{"formula": "reaction N2* → 2 N* on Al-terminated γ-TiAl(110)", "xc": "r2SCAN+rVV10//rev-vdW-DF2", "remark": "the same calculation in rev-vdW-DF2 missed its lab check; the slab's lower magnetic state isn't used", "Ea from the adsorbed reactant [eV]": 0.38, "apparent activation energy relative to the gas-phase reactant [eV]": -0.86}